Calculated properties

Compound, Symmetry, System, Theory, Result
HfZr5N6, P-6m2, -2.4% (11-20) biaxial strain, PET-OMat-S (machine-learned potential), energy relative to the unstrained structure 23.21 meV per atom; mean in-plane stress (negative in compression) -13.11 GPa
Pb3Ti2SnO9, Pm, "+2.25% biaxial strain in the (001) plane, other dimensions held", LAK, energy relative to the unstrained structure 11.31 meV per atom; mean in-plane stress (negative in compression) 5.892 GPa
perovskite RbMnF3, -, +2.4% (001) biaxial strain, CHGNet 0.3.0+D3(BJ) (machine-learned potential), energy relative to the unstrained structure 6.565 meV per atom; mean in-plane stress (negative in compression) 2.552 GPa
BiAlO3, R3m, -1.2% (0001) biaxial strain, DFT (PBEsol), energy relative to the unstrained structure 4.141 meV per atom; mean in-plane stress (negative in compression) -4.883 GPa
MgLa2O4, I4/mmm, +0.8% (001) biaxial strain, DFT (PBEsol), energy relative to the unstrained structure 1.262 meV per atom; mean in-plane stress (negative in compression) 1.877 GPa
Y2Fe5Ni5, Amm2, +1% (001) biaxial strain, MACE-MPA-0 (machine-learned potential), energy relative to the unstrained structure 2.016 meV per atom; mean in-plane stress (negative in compression) 2.218 GPa
SnPtSe4, -, "two-dimensional crystal, +2.4% equibiaxial in-plane strain", DFT (PBE), energy relative to the unstrained structure 12.12 meV per atom; mean in-plane 2D stress (positive = tensile) 1.831 N/m
ZrSe2, -, "two-dimensional crystal, uniaxial strain of +2.4% parallel to the shortest primitive vector, no Poisson relaxation", GFN1-xTB (tight binding), energy relative to the unstrained structure 3.620 meV per atom; 2D uniaxial stress σ (positive in tension) 1.099 N/m
alpha-Sb2O3, -, "+1% (001) biaxial strain, out-of-plane dimension fixed", rev-vdW-DF2, energy relative to the unstrained structure 0.322 meV per atom; mean in-plane stress (negative in compression) 0.558 GPa
Li2TaNbO6, R-3, "+2% uniaxial deformation along [1-100], cell otherwise fixed", SevenNet-0 (machine-learned potential), energy relative to the unstrained structure 3.056 meV per atom; axial stress under uniaxial loading (tensile positive) 4.424 GPa
RhPtPb4, Cmme, +1% uniaxial deformation along [100], DFT (PBE), energy relative to the unstrained structure 0.540 meV per atom; axial stress under uniaxial loading (tensile positive) 0.766 GPa
Cd6S3SeTe2, P3m1, +0.75% uniaxial strain along [11-20], DFT (PBEsol), energy relative to the unstrained structure 0.108 meV per atom; axial stress under uniaxial loading (tensile positive) 0.257 GPa
In2GaAlO6, Cm, +1.5% uniaxial strain along [010], DFT-LDA, energy relative to the unstrained structure 1.288 meV per atom; axial stress under uniaxial loading (tensile positive) 2.820 GPa
Bi5SbS9, -, "two-dimensional crystal, +1% equibiaxial in-plane strain", PET-OMAD-S (machine-learned potential), energy relative to the unstrained structure 1.299 meV per atom; mean in-plane 2D stress (positive = tensile) 0.746 N/m
ScCu2InO4, P2/m, -1.5% uniaxial strain along [100], SevenNet-0 (machine-learned potential), energy relative to the unstrained structure 1.162 meV per atom; axial stress under uniaxial loading (tensile positive) -1.800 GPa
TiSiO4, Cmmm, -0.75% uniaxial deformation along [100], RPBE, energy relative to the unstrained structure 0.681 meV per atom; axial stress under uniaxial loading (tensile positive) -2.873 GPa
HfGeSi4N8, I-4, -4.5% (001) biaxial strain, DFT (PBE), energy relative to the unstrained structure 34.09 meV per atom; mean in-plane stress (negative in compression) -10.91 GPa
Mo3Nb2VS12, -, "sheet, -3% biaxial strain in its plane", MACE-MPA-0 (machine-learned potential), energy relative to the unstrained structure 30.65 meV per atom; mean in-plane 2D stress (positive = tensile) -5.784 N/m
IrRh2Co9, P-62m, +0.75% (0001) biaxial strain, MACE-MPA-0 (machine-learned potential), energy relative to the unstrained structure 1.958 meV per atom; mean in-plane stress (negative in compression) 3.405 GPa
Cs2AgScCl6, P4/mmm, +1.5% (001) biaxial strain, DFT (PBEsol), energy relative to the unstrained structure 2.721 meV per atom; mean in-plane stress (negative in compression) 0.973 GPa
In3PAsSb, Cm, +2.4% biaxial strain in the (100) plane, SevenNet-l3i5 (machine-learned potential), energy relative to the unstrained structure 9.089 meV per atom; mean in-plane stress (negative in compression) 1.962 GPa
MgZnO2, P-4m2, -2% (001) biaxial strain, DFT-LDA, energy relative to the unstrained structure 3.175 meV per atom; mean in-plane stress (negative in compression) -2.260 GPa
SiGeO4, I41md, +1% uniaxial strain along [001], PET-MAD-S 1.6 (machine-learned potential), energy relative to the unstrained structure 1.389 meV per atom; axial stress under uniaxial loading (tensile positive) 5.134 GPa
CuPt-ordered In2PAs, -, "+2% (0001) biaxial strain, out-of-plane dimension fixed", DFT (PBEsol), energy relative to the unstrained structure 8.415 meV per atom; mean in-plane stress (negative in compression) 2.698 GPa